DFT results

| Formula | System | Functional | Remark | Result |
|---|---|---|---|---|
| OH-covered m-HfO<sub>2</sub>(-111) (terminal hydroxyls: 2.3 nm⁻², bridging hydroxyls: 2.3 nm⁻²) | reaction O-H* + Hf(NEtMe)4 → O-Hf(NEtMe)3* + HNEtMe (Hf(NEtMe)4 = tetrakis(ethylmethylamido)hafnium), at a gas pressure of 10 Pa, in a 1.31 nm² simulation cell | transition-state theory on ωB97M-V//r2SCAN+rVV10 | r2SCAN+rVV10 missed its lab check on sticking probabilities | Arrhenius E<sub>a</sub> of the reaction from the adsorbed state at 250 °C 0.16 eV; log10 of the forward rate constant from the adsorbed state (s⁻¹) at 250 °C 10.7; decadic logarithm of the reverse reaction rate constant, k in s⁻¹, at 250 °C 3.4; log10 γ (γ = reaction probability per collision) at 250 °C 0.0 |
| methyl-functionalized amorphous SiO<sub>2</sub> (model of SiOCH) with 2.8 Si-CH<sub>3</sub>/nm² and 1.4 OH/nm² | reaction C3H9Si* + HNMe2 → C5H15NSi + H* (HNMe2 = dimethylamine) at a full inhibitor layer of (dimethylamino)trimethylsilane (bound by SiMe3(NMe2) + H* → SiC3H9* + C2H7N; 0.7 per nm²), at a gas pressure of 10 Pa, in a 1.45 nm² simulation cell | transition-state theory on rev-vdW-DF2//r2SCAN+rVV10 | r2SCAN+rVV10 missed its lab check on layers' densities and losses; a higher saddle may lie on the way; one patch of a glass that a learned potential made; the slab may have a lower form | Arrhenius E<sub>a</sub> of the reaction from the adsorbed state at 250 °C 1.01 eV; log10 of the forward rate constant from the adsorbed state (s⁻¹) at 250 °C 0.6; decadic logarithm of the reverse reaction rate constant, k in s⁻¹, at 250 °C 7.1; log10 γ (γ = reaction probability per collision) at 250 °C -12.8 |
| TiN(111), with a full layer of O in the places of the next N, and H on one O in three, carrying the product of O-H* + MoO2Br2 → O-MoO2Br* + HBr | reaction MoO2Br* + H2 → MoHOBr(OH)*, 0.93 nm² cell, gas at 10 Pa | transition-state theory on optB88-vdW//r2SCAN+rVV10 | not checked against measurements; a higher saddle may lie on the way; other bonds change too; the reference surface relaxed to a lower form | Arrhenius E<sub>a</sub> of the reaction from the adsorbed state at 250 °C 1.36 eV; log10 of the forward rate constant from the adsorbed state (s⁻¹) at 250 °C -3.7; decadic logarithm of the reverse reaction rate constant, k in s⁻¹, at 250 °C 3.7; log10(forward TOF / s⁻¹) at 250 °C, without the back reaction -10.4 |